FeNi2 (space group P-62m) by r²SCAN → D(E) averaged from about 0.2 eV below to about 0.2 eV above E_F 0.868 states/eV per atom, spin polarisation near the Fermi level -68.70 %, maximum local spin moment 2.931 Bohr magnetons
MgPt2Ni (space group I4/mmm), (100) surface, 5.9 Å film by PBEsol → D(E) averaged from about 0.2 eV below to about 0.2 eV above E_F 0.994 states/eV per atom, spin polarisation near the Fermi level -29.81 %, maximum local spin moment 0.609 Bohr magnetons
(112̄0)-oriented CaAu₂AgAl₂ surface (space group #164), film 8.9 angstroms in thickness by rMS-RPBEl → D(E) averaged from about 0.2 eV below to about 0.2 eV above E_F 0.417 states/eV per atom
Hf₅Te₄ (space group #87) by HSEsol → D(E) averaged from about 0.2 eV below to about 0.2 eV above E_F 0.492 states/eV per atom
HfCoSi₂ (space group #63) by PBEsol → D(E) averaged from about 0.2 eV below to about 0.2 eV above E_F 0.399 states/eV per atom
BaInGa₂Ge (space group #5) by r²SCAN → D(E) averaged from about 0.2 eV below to about 0.2 eV above E_F 0.238 states/eV per atom
(100)-oriented CoPt₂Ni surface (space group #139), film 5.7 angstroms in thickness by r2SCAN+rVV10 → D(E) averaged from about 0.2 eV below to about 0.2 eV above E_F 0.745 states/eV per atom, spin polarisation near the Fermi level -58.46 %, maximum local spin moment 2.300 Bohr magnetons
(101̄0)-oriented Sr₂Cu₃Al₆ surface (space group #189), film 20.1 angstroms in thickness by v2-sregTM (remark: doubtful) → D(E) averaged from about 0.2 eV below to about 0.2 eV above E_F 0.349 states/eV per atom
(112̄0)-oriented CuZnOS surface (space group #156), film 10.0 angstroms in thickness by vdW-DF2 → D(E) averaged from about 0.2 eV below to about 0.2 eV above E_F 0.534 states/eV per atom
(101)-oriented Ti₅RhSb₂ surface (space group #140), film 4.6 angstroms in thickness by r²SCAN → D(E) averaged from about 0.2 eV below to about 0.2 eV above E_F 1.231 states/eV per atom
Hf₄CN₃ (space group #123) by MS0 → D(E) averaged from about 0.2 eV below to about 0.2 eV above E_F 0.260 states/eV per atom
Zr2NbCN2 (space group I4/mmm), (110) surface, 9.0 Å film by HSE06 → D(E) averaged from about 0.2 eV below to about 0.2 eV above E_F 0.280 states/eV per atom
PtPd₃ (space group #187) by r2SCAN+D3(BJ)+SOC → D(E) averaged from about 0.2 eV below to about 0.2 eV above E_F 1.826 states/eV per atom, Fermi-surface average of v_F 2.585 10⁵ m/s
W2B (space group I4/mcm), (101) surface, 3.6 Å film by r²SCAN → D(E) averaged from about 0.2 eV below to about 0.2 eV above E_F 0.680 states/eV per atom
(100)-oriented CaPtGe surface (space group #44), film 6.5 angstroms in thickness by HSE06 → D(E) averaged from about 0.2 eV below to about 0.2 eV above E_F 0.337 states/eV per atom
(110)-oriented Ti₅RuFe₄ surface (space group #123), film 6.3 angstroms in thickness by PBEsol → D(E) averaged from about 0.2 eV below to about 0.2 eV above E_F 1.045 states/eV per atom, spin polarisation near the Fermi level -33.68 %, maximum local spin moment 1.101 Bohr magnetons
Ti6Ga2C (space group Fm-3m) by HISS → D(E) averaged from about 0.2 eV below to about 0.2 eV above E_F 0.381 states/eV per atom, spin polarisation near the Fermi level -28.44 %, maximum local spin moment 0.700 Bohr magnetons
(100)-oriented SrMg₂AuGa surface (space group #107), film 8.9 angstroms in thickness by TM → D(E) averaged from about 0.2 eV below to about 0.2 eV above E_F 0.713 states/eV per atom
(001)-oriented BaPdZn₂ surface (space group #63), film 7.6 angstroms in thickness by PBEsol → D(E) averaged from about 0.2 eV below to about 0.2 eV above E_F 0.452 states/eV per atom
(010)-oriented MoIr₅ surface (space group #12), film 5.8 angstroms in thickness by PBEsol → D(E) averaged from about 0.2 eV below to about 0.2 eV above E_F 1.157 states/eV per atom
Mg₃ZnAl₃Ge₂ (space group #189) by vdW-DF-cx → D(E) averaged from about 0.2 eV below to about 0.2 eV above E_F 0.244 states/eV per atom
(110)-oriented Mg₃ScNi₄ surface (space group #123), film 4.4 angstroms in thickness by HSE06 → D(E) averaged from about 0.2 eV below to about 0.2 eV above E_F 0.560 states/eV per atom
Pt₆Cu₅Sb, (001) film, thickness ≈ 12 Å, indices referred to the ordered cell by vdW-DF-C09 → D(E) averaged from about 0.2 eV below to about 0.2 eV above E_F 0.454 states/eV per atom
TaIr3 (space group R-3m), (0001) surface, 4.5 Å film by PBEsol → D(E) averaged from about 0.2 eV below to about 0.2 eV above E_F 1.228 states/eV per atom
AgBrCl (space group #11), sheet, thickness of 2 layers by HSE06+D3(BJ) → D(E) averaged from about 0.2 eV below to about 0.2 eV above E_F 0.602 states/eV per atom
TaPdZn2 (space group P4/mmm), (110) surface, 6.1 Å film by optB86b-vdW (remark: doubtful: the k-mesh, or the interpolation on it, may be too coarse) → D(E) averaged from about 0.2 eV below to about 0.2 eV above E_F 0.797 states/eV per atom
La5Ag4 (space group C2/m), (010) surface, 6.0 Å film by r²SCAN → D(E) averaged from about 0.2 eV below to about 0.2 eV above E_F 1.093 states/eV per atom
Pd5Se (space group C2/m) by WC → D(E) averaged from about 0.2 eV below to about 0.2 eV above E_F 0.770 states/eV per atom
(100)-oriented Zr₂Rh₂Ag surface (space group #127), film 11.2 angstroms in thickness by SCAN+rVV10 (remark: doubtful) → D(E) averaged from about 0.2 eV below to about 0.2 eV above E_F 0.799 states/eV per atom
Ir4InSe8 (space group F-43m), (001) surface, 10.6 Å film by r²SCAN → D(E) averaged from about 0.2 eV below to about 0.2 eV above E_F 0.520 states/eV per atom
Hf₃Ti₂In, (010) film, ~13 Å thick ({110} of the parent tetragonal lattice), outermost Ti replaced by Al by r²SCAN → D(E) averaged from about 0.2 eV below to about 0.2 eV above E_F 1.126 states/eV per atom
(110)-oriented Ca₂PdAu surface (space group #225), film 10.0 angstroms in thickness by HSE06 → D(E) averaged from about 0.2 eV below to about 0.2 eV above E_F 0.329 states/eV per atom